CHNH on the (111) surface of molybdenum | rev-vdW-DF2 (remark: this method missed its lab check) | formation energy w.r.t. CH4(g) + NH3(g) + H2(g) 0.52 eV
atomic Ru adsorbed on Ru(0001) precovered with 5.9 CO per nm², cell cross-section 1.02 nm^2 | rev-vdW-DF2 (remark: this method missed its lab check on clean surfaces) | formation energy relative to the Ru bulk phase 1.61 eV | ΔΔE_ads vs. clean surface (positive = weaker binding) 0.27 eV
N occupying the oxygen site in a-InGaZnO4 cooled from the melt at 3 K/ps, O site, bond lengths before defect formation: 1.87 Å to Ga, 2.06 Å to Zn, 2.12 Å to In, ε_F at CBM, vs. ½N2 and ½O2 | HSE06 (relaxed in HSE06) (remark: a learned potential made the glass; not checked against measurements, and a related check on crystals missed; one site in one model) | charged-state formation energy (q = +1) 5.47 eV | charged-state formation energy (q = 0) 4.51 eV | charged-state formation energy (q = -1) 3.27 eV